Calculated properties

ωB97M-V//ωB97X-D3(BJ) predicts that gaseous InMe(dmae) (name: (2-dimethylaminoethoxo)(methyl)indium) has a In 5p share of the orbital emptied by vertical ionization of 32 %, a In 5s share of the orbital emptied by vertical ionization of 30 %, a C 2p share of the orbital emptied by vertical ionization of 15 %, a O 2p share of the orbital emptied by vertical ionization of 8 %, a share of the orbital emptied by vertical ionization that lies outside the free atoms' occupied shells of 7 % and a root-mean-square radius of the orbital emptied by vertical ionization of 2.0 Å.
ωB97M-V//ωB97X-D3(BJ) gives gaseous InH(NEtMe) (name: (ethylmethylamido)hydridoindium) a In 5p share of the orbital emptied by vertical ionization of 40 %, a In 5s share of the orbital emptied by vertical ionization of 29 %, a H 1s share of the orbital emptied by vertical ionization of 15 %, a N 2p share of the orbital emptied by vertical ionization of 6 %, a share of the orbital emptied by vertical ionization that lies outside the free atoms' occupied shells of 7 % and a root-mean-square radius of the orbital emptied by vertical ionization of 1.9 Å.
ωB97M-V//ωB97X-D3(BJ) gives gaseous InMe(NMe2) (name: (dimethylamido)(methyl)indium) a In 5p share of the orbital emptied by vertical ionization of 34 %, a In 5s share of the orbital emptied by vertical ionization of 31 %, a C 2p share of the orbital emptied by vertical ionization of 17 %, a N 2p share of the orbital emptied by vertical ionization of 5 %, a share of the orbital emptied by vertical ionization that lies outside the free atoms' occupied shells of 6 % and a root-mean-square radius of the orbital emptied by vertical ionization of 1.9 Å.
ωB97M-V//ωB97X-D3(BJ) gives gaseous InMe(nBu) (name: butyl(methyl)indium) a In 5p share of the orbital emptied by vertical ionization of 41 %, a In 5s share of the orbital emptied by vertical ionization of 24 %, a C 2p share of the orbital emptied by vertical ionization of 21 %, a H 1s share of the orbital emptied by vertical ionization of 4 %, a share of the orbital emptied by vertical ionization that lies outside the free atoms' occupied shells of 6 % and a root-mean-square radius of the orbital emptied by vertical ionization of 2.0 Å.
ωB97M-V//ωB97X-D3(BJ) gives gaseous InH(NEt2) (name: (diethylamido)hydridoindium) a In 5p share of the orbital emptied by vertical ionization of 40 %, a In 5s share of the orbital emptied by vertical ionization of 28 %, a H 1s share of the orbital emptied by vertical ionization of 15 %, a N 2p share of the orbital emptied by vertical ionization of 6 %, a share of the orbital emptied by vertical ionization that lies outside the free atoms' occupied shells of 7 % and a root-mean-square radius of the orbital emptied by vertical ionization of 1.9 Å.
ωB97M-V//ωB97X-D3(BJ) gives gaseous InMe2(PH3) (name: dimethyl(phosphine)indium) a In 5p share of the orbital emptied by vertical ionization of 43 %, a In 5s share of the orbital emptied by vertical ionization of 23 %, a C 2p share of the orbital emptied by vertical ionization of 14 %, a H 1s share of the orbital emptied by vertical ionization of 7 %, a share of the orbital emptied by vertical ionization that lies outside the free atoms' occupied shells of 8 % and a root-mean-square radius of the orbital emptied by vertical ionization of 2.1 Å.
ωB97M-V//ωB97X-D3(BJ) gives gaseous InMe2(OH2) (name: aquadimethylindium) a In 5p share of the orbital emptied by vertical ionization of 39 %, a In 5s share of the orbital emptied by vertical ionization of 27 %, a C 2p share of the orbital emptied by vertical ionization of 19 %, a H 1s share of the orbital emptied by vertical ionization of 4 %, a share of the orbital emptied by vertical ionization that lies outside the free atoms' occupied shells of 7 % and a root-mean-square radius of the orbital emptied by vertical ionization of 2.0 Å.